Calculated properties

Within TPSS, an indium-for-germanium substitution (3-fold site) in rhombohedral ZrGe2N4 (space group R3m) (substituted fraction x = 1/8) is found to have a total spin magnetic moment of the cell of 0.973 μ_B and a largest local spin magnetic moment μ_spin of 0.082 μ_B.